* SrInPuO₆ (P3̄1c): r2SCAN shifted to the HSE06 gap direct optical absorption onset E_onset at 1 μm⁻¹ 3.15 eV, calculated absorption onset relative to the band gap 0.11 eV, direct optical absorption onset E_onset at 10 μm⁻¹ 3.38 eV, α_direct at λ = 589 nm 0.00 per μm, ideal solar cell efficiency η (thickness L = 0.5 μm, direct absorption) 3.4 %
* BaCuAuP (P4/nmm): DFT (r2SCAN) Im ε_inter at ħω = 3 eV 7.6, Im ε_inter at ħω = 5 eV 6.9
* Na₂CdSnSe₂S₂ (C2): r2SCAN+rVV10 formation energy relative to the convex hull 36 meV/atom, cohesive energy E_c 3.24 eV atom⁻¹, theoretical density 4.26 g/cm3, ΔH_f (incl. SOC) -0.908 eV atom⁻¹
* LiSrWF₈ (I4̄): r2SCAN+U average QTAIM charge of Li 0.92 e, average QTAIM charge of Sr 1.75 e, average QTAIM charge of W 3.20 e, average QTAIM charge of F -0.73 e
* SrPd₂P₄ (Fddd): DFT (r2SCAN) nearest-neighbour spacing d(P–P) 2.21 Å, nearest-neighbour Pd–P distance 2.38 Å, nearest-neighbour Sr–P distance 3.20 Å
* KNaMoO₂F₄ (P4/nmm): DFT (r2SCAN) basal-plane hole effective mass 33 m_e, effective mass of holes in the c direction 2.8 m_e
* Hf2NbRh5 (Pbam): DFT (r2SCAN) nearest-neighbour Nb–Rh distance 2.60 Å, nearest-neighbour Hf–Rh distance 2.70 Å
* CsCr3V2Se8 (C2/m): DFT (r2SCAN) formation energy relative to the convex hull 0.0 meV/atom, cohesive energy E_c 3.92 eV atom⁻¹, theoretical density 5.49 g/cm3
* Mg₅HfPd₆ (Immm): DFT (r2SCAN) ħω_p 5.08 eV, v_F,rms 6.13 ×10⁵ m/s, interconnect figure of merit ρλ 12.6 ×10⁻¹⁶ Ω m², lowest free-carrier plasma energy 4.55 eV, largest principal value of ω_p 5.84 eV, ρ × λ (best axis) 10.2 ×10⁻¹⁶ Ω m²
* V₂CrAl (P4/mmm): DFT (r2SCAN) modulus of rigidity 90.2 GPa, Young's modulus E 216 GPa, Poisson's ratio 0.20, theoretical density 5.43 g/cm3, modulus of hydrostatic compression 120 GPa, universal elastic anisotropy index 0.22
* YInTe₂ (Amm2): r2SCAN+rVV10 EFG V_zz (Y) 1.38 ×10²¹ V/m², η_Q(Y) 0.54, EFG V_zz (In) -11.9 ×10²¹ V/m², η_Q(In) 0.56, In NQCC (absolute value) 222 MHz, In NQR frequency ν_NQR (highest line) 36.0 MHz
* Fe₃Pd₄Cu (P4/mmm): DFT (r2SCAN) unscreened intraband plasma energy 6.32 eV, lowest of the three principal unscreened plasma energies 5.85 eV, quasi-static Q_LSPR (−ε_1/ε_2) at 633 nm 0.27, α_s (opaque sample) 34 %, luminous transmittance of a 10 nm thick film 20 %, width of the energy range where the principal components of Re ε differ in sign 0.00 eV
* C₃₆H₄₂O₂ (P1̄): r2SCAN+rVV10 cell volume per atom 7.9 A^3/atom
* Hf₄CoAuP₂ (Pm): DFT (r2SCAN) average QTAIM charge of Hf 1.59 e, average QTAIM charge of Co -1.47 e, average QTAIM charge of Au -1.69 e, average QTAIM charge of P -1.59 e
* CsTeSe₃ (P2₁/c): r2SCAN+rVV10 hole effective mass along b 0.28 m_e, hole mass m_h at 4 degrees from [101] 0.37 m_e, hole mass m_h at 28 degrees from [101̄] 2.3 m_e
* Ru₂Si (I4/mmm), 99Ru Mössbauer spectroscopy: DFT (r2SCAN) δ_IS (Ru, rel. to Ru metal) -0.31 mm/s, e²qQ for Ru 0.26 mm/s, EFG V_zz (Ru) 3.32 ×10²¹ V/m², η_Q(Ru) 0.00
* La₂FeZnC (P4/mmm): DFT (r2SCAN) resistivity–mean free path product along the worst axis 38.4 ×10⁻¹⁶ Ω m²
* AgBi2RuO6 (R3): DFT (r2SCAN) cell volume per atom 14.0 A^3/atom
* NpOI (P4/nmm): r2SCAN+rVV10 I NQCC (absolute value) 62.4 MHz, I NQR frequency ν_NQR (highest line) 18.5 MHz
* Zr2Cu2GeSiAs2 (P-4m2): DFT (r2SCAN) ε_1 at 633 nm 8.1, optical dielectric constant (imaginary part, 633 nm) 19
* Hf₂Ni₂Rh₄B (I4/mmm): DFT (r2SCAN) CIE 1976 lightness 79, redness (a*) 0.00, color parameter b* -1, CIE 1976 a,b chroma 1
* Cs2Pt(CN)4Br2 (C2/c): DFT (r2SCAN) second-order elastic constant C44 5.7 GPa, second-order elastic constant C55 1.7 GPa, second-order elastic constant C66 1.9 GPa, second-order elastic constant C15 1.0 GPa, second-order elastic constant C25 2.4 GPa, second-order elastic constant C35 4.1 GPa
* ordered Hf₀.₅Zr₀.₅AuGe₂ (P4mm): DFT (r2SCAN) ε_1 at 633 nm -3.5, optical dielectric constant (imaginary part, 633 nm) 25
* Ba3Fe2RuO9 (P63mc): r2SCAN+U second-order elastic constant C11 221 GPa, second-order elastic constant C12 87.7 GPa, second-order elastic constant C13 68.4 GPa, second-order elastic constant C33 247 GPa, second-order elastic constant C44 44.0 GPa